Ba2P2O7 (Pnma), (001) surface, ending in Ba over 2 O by r2SCAN => surface energy σ 0.81 J/m²
Mg2CdS3 (Fdd2), (100) surface, ending in Mg2CdS3 over Mg2CdS3 by r2SCAN => surface energy σ 0.61 J/m²
Pd5S2 (C2/c), (20-1) surface, ending in S over Pd by r2SCAN => surface energy σ 0.73 J/m²
C14 TaCo2 (P63/mmc), (10-11) surface, ending in half a plane of Co over 2 Co by r2SCAN => surface energy σ 2.89 J/m²
SrCaMn2O6 (Pmc21), (010) surface, ending in 2 O over O by r2SCAN+U => surface energy σ 1.35 J/m²
Nb2Co7 (Fmmm), (111) surface, ending in half a plane of Co over Nb by r2SCAN => surface energy σ 2.62 J/m²
monoclinic C3S6Ta6Y(010) (C2/m), Ta2CS2-terminated, with YTa2CS2 beneath by r2SCAN => surface energy σ 1.64 J/m²
trigonal Al2F9Sc(01-11) (P-3m1), terminated by half a layer of F, with F and ScAl2F6 beneath by r2SCAN => surface energy σ 0.92 J/m²
TiRu4Al3 (I4/mmm), (101) surface, ending in half a plane of Al over Ru, Al, Ru and Ti by r2SCAN => surface energy σ 2.94 J/m²
tetragonal CuMg4O5(110) (I4/mmm), CuMg4O5-terminated, with CuMg4O5 beneath by r2SCAN => surface energy σ 0.94 J/m²
tetragonal Cu3Ti2(001) (P4/nmm), Cu-terminated, with Ti, Cu, Cu and Ti beneath by r2SCAN => surface energy σ 2.25 J/m²
monoclinic InPd2Sr2(001) (C2/c), terminated by half a layer of In, with Sr beneath by r2SCAN => surface energy σ 0.86 J/m²
rorisite (CaClF) (P4/nmm), (113) surface, ending in Cl over Ca by r2SCAN => surface energy σ 0.50 J/m²
monoclinic rhenium dioxide trifluoride(100) (P21/c), F-terminated, with O beneath by r2SCAN+rVV10 => surface energy σ 0.15 J/m²
monoclinic F7LaTi(10-1) (P21/c), La-terminated, with 2 F beneath by r2SCAN => surface energy σ 0.60 J/m²
monoclinic La4Ni2Zn3(10-1) (P2/m), Ni-terminated, with La beneath by r2SCAN => surface energy σ 0.84 J/m²
orthorhombic iron ditelluride(100), terminated by half a layer of Fe, with Te beneath by r2SCAN => surface energy σ 1.18 J/m²
monoclinic trivanadium heptoxide(100) (C2/c), O-terminated, with O and VO beneath by r2SCAN+U => surface energy σ 0.45 J/m²
alpha-silver gallium oxide(11-20), AgGaO2-terminated, with AgGaO2 beneath by r2SCAN => surface energy σ 1.12 J/m²
hcp Al (P63/mmc), (10-11) surface, ending in Al over Al by r2SCAN => surface energy σ 0.94 J/m²; vs experimental value: Al (Fm-3m): mean surface energy = 1.14 J/m² (in ultra high vacuum or helium)
triclinic FGaO4S(001) (P-1), terminated by half a layer of Ga, with O beneath by r2SCAN => surface energy σ 0.78 J/m²
rhombohedral La3Pt4(11-20) (R-3), terminated by half a layer of Pt, with La beneath by r2SCAN => surface energy σ 0.95 J/m²
tetragonal Al2BeN4Si(102) (I-42m), Al2BeN4Si-terminated, with Al2BeN4Si beneath by r2SCAN => surface energy σ 2.58 J/m²
rhombohedral Bi3S6Sc(14-50) (R-3), terminated by 3 S, with Bi2S beneath by r2SCAN+rVV10 => surface energy σ 0.59 J/m²